Calculated properties

| compound | system | functional | remark | principal ⁴⁷Ti hyperfine value (smallest in size) [MHz] | principal ⁴⁷Ti hyperfine value (middle in size) [MHz] | principal ⁴⁷Ti hyperfine value (largest in size) [MHz] | core-polarization part of the isotropic ⁴⁷Ti hyperfine coupling [MHz] |
|---|---|---|---|---|---|---|---|
| rutile (titanium(IV) oxide) | Ir incorporated on the Ti sublattice (Ir_Ti), charge +2, spin 3/2, about D2h symmetry, nucleus: Ti with 6 O at 1.86 to 2.06 Å, 3.06 Å from the atom with the most spin, mean of 2 alike | hybrid DFT (HSE06) | hardly checked against measurements for such a metal | -2.73 | -3.11 | -4.90 | -0.12 |